Computed values

1. BaSrYTaO6 (I-4): r2SCAN (remark: doubtful) harmonic average of the effective mass of holes over crystal directions 3.110 mₑ